Calculated properties

RPBE//rev-vdW-DF2 gives the reaction 3 Zr(CH3O)(MeCp)2(CH3)(g) + 2 SiCl4(g) → ZrSi2(s) + 2 ZrCl4(g) + 6 cyclo[C(CH2)CHCHCHCH](g) + 3/2 C2H2(g) + 3 CO(g) + 21/2 H2(g) (remark: this method missed its lab check, putting depositions too far uphill) an electronic reaction energy ΔEr of 17.51 eV, a free energy of reaction, ΔGr, at 200 °C and a partial pressure of 1 bar for each gas of 2.70 eV, a free energy of reaction, ΔGr, at 300 °C and a partial pressure of 1 bar for each gas of 0.19 eV and a free energy of reaction, ΔGr, at 400 °C and a partial pressure of 1 bar for each gas of -2.34 eV.
optB88-vdW//rev-vdW-DF2 predicts that the reaction Co(acac)2(g) + Si2H6(g) → Co(s) + 2 SiH3OC(CH3)(CHC(CH3)(O))(g) (acac: acetylacetonate) (remark: this method missed its lab check, putting depositions too far uphill) has an electronic reaction energy ΔEr of -1.09 eV, a free energy of reaction, ΔGr, at 200 °C and a partial pressure of 1 bar for each gas of -1.14 eV, a free energy of reaction, ΔGr, at 300 °C and a partial pressure of 1 bar for each gas of -1.16 eV and a free energy of reaction, ΔGr, at 400 °C and a partial pressure of 1 bar for each gas of -1.17 eV.
r2SCAN+rVV10//rev-vdW-DF2 gives the reaction 2 Ni(PF3)4(g) + 3/2 [Al(N(CH3)2)3]2(g) → Ni2Al3(s) + 8 PF3(g) + 9 CH3NCH2(g) + 9/2 H2(g) (remark: this method missed its lab check, putting depositions too far uphill) an electronic reaction energy ΔEr of 19.56 eV, a free energy of reaction, ΔGr, at 200 °C and a partial pressure of 1 bar for each gas of 3.82 eV, a free energy of reaction, ΔGr, at 300 °C and a partial pressure of 1 bar for each gas of 1.01 eV and a free energy of reaction, ΔGr, at 400 °C and a partial pressure of 1 bar for each gas of -1.80 eV.
rev-vdW-DF2 gives the reaction 5 TiI4(g) + 29/3 SiH3CH3(g) → Ti5Si3(s) + 20/3 SiI3CH3(g) + 13 H2(g) + 3 CH4(g) (remark: this method missed its lab check, putting depositions too far uphill) an electronic reaction energy ΔEr of 0.23 eV, a free energy of reaction, ΔGr, at 200 °C and a partial pressure of 1 bar for each gas of -3.29 eV, a free energy of reaction, ΔGr, at 300 °C and a partial pressure of 1 bar for each gas of -3.95 eV and a free energy of reaction, ΔGr, at 400 °C and a partial pressure of 1 bar for each gas of -4.66 eV.
optB88-vdW//rev-vdW-DF2 gives rhodium deposition via Rh(CH₂CHCH₂)(CO)₂(g) + 4 O₂(g) → Rh(s) + 5 CO₂(g) + 5/2 H₂(g) (remark: this method missed its lab check, putting depositions too far uphill) an electronic reaction energy ΔEr of -17.16 eV, a free energy of reaction, ΔGr, at 200 °C and a partial pressure of 1 bar for each gas of -18.48 eV, a free energy of reaction, ΔGr, at 300 °C and a partial pressure of 1 bar for each gas of -18.69 eV and a free energy of reaction, ΔGr, at 400 °C and a partial pressure of 1 bar for each gas of -18.92 eV.
rev-vdW-DF2 predicts that the reaction WH2Cp2(g) + 13 O2(g) → W(s) + 10 CO2(g) + 6 H2O(g) (remark: this method missed its lab check, putting depositions too far uphill) has an electronic reaction energy ΔEr of -55.40 eV, a free energy of reaction, ΔGr, at 200 °C and a partial pressure of 1 bar for each gas of -56.04 eV, a free energy of reaction, ΔGr, at 300 °C and a partial pressure of 1 bar for each gas of -56.28 eV and a free energy of reaction, ΔGr, at 400 °C and a partial pressure of 1 bar for each gas of -56.53 eV.
RPBE//rev-vdW-DF2 predicts that the reaction Cu(hfac)2(g) + 16 O3(g) + 5 H2(g) → Cu(s) + 10 CO2(g) + 16 O2(g) + 12 HF(g) (hfac: hexafluoroacetylacetonate) (remark: this method missed its lab check, putting depositions too far uphill) has an electronic reaction energy ΔEr of -64.91 eV, a free energy of reaction, ΔGr, at 200 °C and a partial pressure of 1 bar for each gas of -75.86 eV, a free energy of reaction, ΔGr, at 300 °C and a partial pressure of 1 bar for each gas of -78.28 eV and a free energy of reaction, ΔGr, at 400 °C and a partial pressure of 1 bar for each gas of -80.65 eV.
r2SCAN+rVV10//rev-vdW-DF2 predicts that the reaction Mo((CH3)3CN)2(N(CH3)2)2(g) + 2 SiH3CH3(g) → MoSi2(s) + 2 CH3C(CH2)CH3(g) + 2/3 CH2CCH2(g) + 2 CH3NCH2(g) + 20/3 H2(g) + N2(g) (remark: this method missed its lab check, putting depositions too far uphill) has an electronic reaction energy ΔEr of 5.48 eV, a free energy of reaction, ΔGr, at 200 °C and a partial pressure of 1 bar for each gas of -1.58 eV, a free energy of reaction, ΔGr, at 300 °C and a partial pressure of 1 bar for each gas of -2.80 eV and a free energy of reaction, ΔGr, at 400 °C and a partial pressure of 1 bar for each gas of -4.03 eV.
rev-vdW-DF2 predicts that the reaction 3 Al(CH3CH(CH2)CH3)3(g) + Ni(CH2CHCH2)2(g) → NiAl(s) + 2 Al(CH3CH(CH2)CH3)2(CH2CHCH2)(g) + 5 CH3C(CH2)CH3(g) + 5/2 H2(g) (remark: this method missed its lab check, putting depositions too far uphill) has an electronic reaction energy ΔEr of 1.39 eV, a free energy of reaction, ΔGr, at 200 °C and a partial pressure of 1 bar for each gas of -3.18 eV, a free energy of reaction, ΔGr, at 300 °C and a partial pressure of 1 bar for each gas of -4.00 eV and a free energy of reaction, ΔGr, at 400 °C and a partial pressure of 1 bar for each gas of -4.82 eV.
r2SCAN+rVV10//rev-vdW-DF2 predicts that the reaction Pt(MeCp)(CH3)3(g) + 18 N2O(g) → Pt(s) + 9 CO2(g) + 8 H2(g) + 18 N2(g) (remark: this method missed its lab check, putting depositions too far uphill) has an electronic reaction energy ΔEr of -42.02 eV, a free energy of reaction, ΔGr, at 200 °C and a partial pressure of 1 bar for each gas of -54.40 eV, a free energy of reaction, ΔGr, at 300 °C and a partial pressure of 1 bar for each gas of -56.52 eV and a free energy of reaction, ΔGr, at 400 °C and a partial pressure of 1 bar for each gas of -58.70 eV.
optB88-vdW//rev-vdW-DF2 predicts that TiBr₄(g) + 3 SiH₃N(CH₃)₂(g) → TiSi(s) + 3 HN(CH₃)₂(g) + 2 SiBr₂(g) + 3 H₂(g) (remark: this method missed its lab check, putting depositions too far uphill) has an electronic reaction energy ΔEr of 3.94 eV, a free energy of reaction, ΔGr, at 200 °C and a partial pressure of 1 bar for each gas of 1.52 eV, a free energy of reaction, ΔGr, at 300 °C and a partial pressure of 1 bar for each gas of 1.02 eV and a free energy of reaction, ΔGr, at 400 °C and a partial pressure of 1 bar for each gas of 0.52 eV.
optB88-vdW//rev-vdW-DF2 predicts that the reaction Ir(CH2CHCHCH2)Cp(g) + 2/3 O2(g) → Ir(s) + CpH(g) + 5/6 CH2CHCHCH2(g) + 2/3 CO2(g) (remark: this method missed its lab check, putting depositions too far uphill) has an electronic reaction energy ΔEr of -3.44 eV, a free energy of reaction, ΔGr, at 200 °C and a partial pressure of 1 bar for each gas of -4.19 eV, a free energy of reaction, ΔGr, at 300 °C and a partial pressure of 1 bar for each gas of -4.34 eV and a free energy of reaction, ΔGr, at 400 °C and a partial pressure of 1 bar for each gas of -4.49 eV.
RPBE//rev-vdW-DF2 predicts that the reaction Ti(N(CH3)2)4(g) + 2/3 Si3H8(g) → TiSi2(s) + 2 HN(CH3)2(g) + 2 CH3NCH2(g) + 8/3 H2(g) (remark: this method missed its lab check, putting depositions too far uphill) has an electronic reaction energy ΔEr of 1.59 eV, a free energy of reaction, ΔGr, at 200 °C and a partial pressure of 1 bar for each gas of -1.64 eV, a free energy of reaction, ΔGr, at 300 °C and a partial pressure of 1 bar for each gas of -2.26 eV and a free energy of reaction, ΔGr, at 400 °C and a partial pressure of 1 bar for each gas of -2.88 eV.
rev-vdW-DF2 predicts that the reaction 5 MoCl5(g) + 37/4 SiH2Cl2(g) → Mo5Si3(s) + 25/4 SiCl4(g) + 37/2 HCl(g) (remark: this method missed its lab check, putting depositions too far uphill) has an electronic reaction energy ΔEr of -5.32 eV, a free energy of reaction, ΔGr, at 200 °C and a partial pressure of 1 bar for each gas of -10.76 eV, a free energy of reaction, ΔGr, at 300 °C and a partial pressure of 1 bar for each gas of -11.83 eV and a free energy of reaction, ΔGr, at 400 °C and a partial pressure of 1 bar for each gas of -12.89 eV.
rev-vdW-DF2 gives the reaction 2 MoI4(g) + (CH3)2NNH2(g) → Mo2N(s) + CH3NCH2(g) + 3/2 H2(g) + 4 I2(g) (remark: this method missed its lab check, putting depositions too far uphill) an electronic reaction energy ΔEr of 1.37 eV, a free energy of reaction, ΔGr, at 200 °C and a partial pressure of 1 bar for each gas of -0.99 eV, a free energy of reaction, ΔGr, at 300 °C and a partial pressure of 1 bar for each gas of -1.38 eV and a free energy of reaction, ΔGr, at 400 °C and a partial pressure of 1 bar for each gas of -1.77 eV.
optB88-vdW//rev-vdW-DF2 gives the reaction Co(acac)3(g) + 2 SiH4(g) → CoSi2(s) + 3 CH3CCH(g) + 6 CO(g) + 17/2 H2(g) (acac: acetylacetonate) (remark: this method missed its lab check, putting depositions too far uphill) an electronic reaction energy ΔEr of 13.32 eV, a free energy of reaction, ΔGr, at 200 °C and a partial pressure of 1 bar for each gas of 1.45 eV, a free energy of reaction, ΔGr, at 300 °C and a partial pressure of 1 bar for each gas of -0.65 eV and a free energy of reaction, ΔGr, at 400 °C and a partial pressure of 1 bar for each gas of -2.76 eV.
r2SCAN+rVV10//rev-vdW-DF2 predicts that the reaction Ni(EtCp)2(g) + 37/2 O2(g) → Ni(s) + 14 CO2(g) + 9 H2O(g) (remark: this method missed its lab check, putting depositions too far uphill) has an electronic reaction energy ΔEr of -75.99 eV, a free energy of reaction, ΔGr, at 200 °C and a partial pressure of 1 bar for each gas of -77.40 eV, a free energy of reaction, ΔGr, at 300 °C and a partial pressure of 1 bar for each gas of -77.78 eV and a free energy of reaction, ΔGr, at 400 °C and a partial pressure of 1 bar for each gas of -78.18 eV.
RPBE//rev-vdW-DF2 predicts that the reaction Cu(hfac)(cod)(g) + 2 Al(C2H5)3(g) → CuAl(s) + Al(C2H5)2(hfac)(g) + cod(g) + 2 C2H4(g) + 2 C2H6(g) (cod: 1,5-cyclooctadiene, hfac: hexafluoroacetylacetonate) (remark: this method missed its lab check, putting depositions too far uphill) has an electronic reaction energy ΔEr of -2.46 eV, a free energy of reaction, ΔGr, at 200 °C and a partial pressure of 1 bar for each gas of -4.28 eV, a free energy of reaction, ΔGr, at 300 °C and a partial pressure of 1 bar for each gas of -4.64 eV and a free energy of reaction, ΔGr, at 400 °C and a partial pressure of 1 bar for each gas of -4.99 eV.
rev-vdW-DF2 gives the reaction Ru(acac)2(CO)2(g) → Ru(s) + 3 C2H4(g) + 6 CO(g) + H2(g) (acac: acetylacetonate) (remark: this method missed its lab check, putting depositions too far uphill) an electronic reaction energy ΔEr of 9.16 eV, a free energy of reaction, ΔGr, at 200 °C and a partial pressure of 1 bar for each gas of 1.69 eV, a free energy of reaction, ΔGr, at 300 °C and a partial pressure of 1 bar for each gas of 0.31 eV and a free energy of reaction, ΔGr, at 400 °C and a partial pressure of 1 bar for each gas of -1.05 eV.
RPBE//rev-vdW-DF2 predicts that the reaction 5 ScCp3(g) + 3 SiCl4(g) + 27/2 H2(g) → Sc5Si3(s) + 15 CpH(g) + 12 HCl(g) (remark: this method missed its lab check, putting depositions too far uphill) has an electronic reaction energy ΔEr of 14.35 eV, a free energy of reaction, ΔGr, at 200 °C and a partial pressure of 1 bar for each gas of 9.05 eV, a free energy of reaction, ΔGr, at 300 °C and a partial pressure of 1 bar for each gas of 7.81 eV and a free energy of reaction, ΔGr, at 400 °C and a partial pressure of 1 bar for each gas of 6.64 eV.
rev-vdW-DF2 predicts that the reaction MoO2I2(g) + 4 CH3OH(g) → Mo(s) + 4 HCHO(g) + 2 H2(g) + I2(g) + 2 H2O(g) (remark: this method missed its lab check, putting depositions too far uphill) has an electronic reaction energy ΔEr of 5.25 eV, a free energy of reaction, ΔGr, at 200 °C and a partial pressure of 1 bar for each gas of 2.10 eV, a free energy of reaction, ΔGr, at 300 °C and a partial pressure of 1 bar for each gas of 1.60 eV and a free energy of reaction, ΔGr, at 400 °C and a partial pressure of 1 bar for each gas of 1.09 eV.
rev-vdW-DF2 predicts that the reaction Pt(acac)2(g) → Pt(s) + 9/2 C(s) + 2 CO2(g) + 7/2 CH4(g) (acac: acetylacetonate) (remark: this method missed its lab check, putting depositions too far uphill) has an electronic reaction energy ΔEr of -3.86 eV, a free energy of reaction, ΔGr, at 200 °C and a partial pressure of 1 bar for each gas of -6.95 eV, a free energy of reaction, ΔGr, at 300 °C and a partial pressure of 1 bar for each gas of -7.52 eV and a free energy of reaction, ΔGr, at 400 °C and a partial pressure of 1 bar for each gas of -8.09 eV.
RPBE//rev-vdW-DF2 predicts that the reaction 2 RuCl4(g) + 11 AlH(CH3)2(g) → Ru2Al3(s) + 8 AlH(CH3)Cl(g) + 3/2 H2(g) + 14 CH3(g) (remark: this method missed its lab check, putting depositions too far uphill) has an electronic reaction energy ΔEr of 6.48 eV, a free energy of reaction, ΔGr, at 200 °C and a partial pressure of 1 bar for each gas of -0.83 eV, a free energy of reaction, ΔGr, at 300 °C and a partial pressure of 1 bar for each gas of -2.14 eV and a free energy of reaction, ΔGr, at 400 °C and a partial pressure of 1 bar for each gas of -3.43 eV.
rev-vdW-DF2 gives the reaction Ti(N(CH3)2)4(g) + 7 AlH3(N(CH3)3)(g) → Al3Ti(s) + 4 AlH2(N(CH3)2)(g) + 7 N(CH3)3(g) + 13/2 H2(g) (remark: this method missed its lab check, putting depositions too far uphill) an electronic reaction energy ΔEr of 2.21 eV, a free energy of reaction, ΔGr, at 200 °C and a partial pressure of 1 bar for each gas of -4.01 eV, a free energy of reaction, ΔGr, at 300 °C and a partial pressure of 1 bar for each gas of -5.20 eV and a free energy of reaction, ΔGr, at 400 °C and a partial pressure of 1 bar for each gas of -6.39 eV.
optB88-vdW//rev-vdW-DF2 gives the reaction 3 MoO2Br2(g) + 7 SiCl4(g) + 11 H2(g) → Mo3Si(s) + 6 SiBrCl3(g) + 10 HCl(g) + 6 H2O(g) (remark: this method missed its lab check, putting depositions too far uphill) an electronic reaction energy ΔEr of 5.29 eV, a free energy of reaction, ΔGr, at 200 °C and a partial pressure of 1 bar for each gas of 4.80 eV, a free energy of reaction, ΔGr, at 300 °C and a partial pressure of 1 bar for each gas of 4.47 eV and a free energy of reaction, ΔGr, at 400 °C and a partial pressure of 1 bar for each gas of 4.15 eV.